- Nb3S3TeSe2, sheet: LDA (remark: doubtful: the cell and its end members may not have kept one structure) mixing enthalpy ΔH_mix with respect to NbSSe and NbSTe in the same 2D structure -3.538 meV per atom
- Nb4S4Te3Se, sheet: PET-MAD-S 1.6 (machine-learned potential) mixing enthalpy ΔH_mix with respect to NbSSe and NbSTe in the same 2D structure 1.669 meV per atom